DFT results

InGaP2 (space group Pmn21), (100) surface, 4.0 Å film by HSE06@PBE => calculated smallest direct gap 2.530 eV; vs experimental value: bulk Ga0.5In0.5P (alloy, F-43m): band gap = 1.92 eV (298 K, totally disordered alloy, near 1:1 Ga:In)
cubic CaO6Sn2Sr (space group Fm-3m) by DFT (PBE) => density 5.598 g/cm³, mean distance to the nearest neighbour 2.214 Å, lattice constant a 8.179 Å, mean distance from Ca to its 12 nearest neighbours 2.892 Å, mean distance from Sr to its 12 nearest neighbours 2.892 Å
cubic perovskite BaMoO3 (space group Pm-3m), neutral O vacancy, 40-atom cell by r2SCAN meta-GGA (remark: doubtful: the cell's symmetry or starting geometry may have kept it from a lower structure) => mean outward shift of the defect site's first shell of neighbours 0.020 Å, largest shift of a host atom 0.033 Å
S3SeSnV, atomically thin sheet by DFT (PBE) => net moment 0.12 μB/atom
ClNa, (001) surface, 14.0 Å film by DFT-LDA (remark: doubtful: it includes the strain energy of another functional's geometry) => surface energy 0.25 J/m2; vs experimental value: surface energy = 0.3 J/m² ((001) face, extrapolated to 0 K, cleavage or contact angle)
ErTaO4 (space group I-4m2) by DFT (PBEsol) => density of states within about 0.2 eV of the Fermi level 1.070 states/eV per atom, spin polarisation near the Fermi level -100 %, largest spin moment on one atom 2.860 μB
trigonal ordered Mg0.5Zn0.5O (space group P3m1) by PBE+D3 (remark: doubtful: it includes the strain energy of another functional's geometry) => energy of formation -2.05 eV/atom
orthorhombic Ag4Li4O3S (space group Imm2) by DFT (PBE) => bulk modulus 53 GPa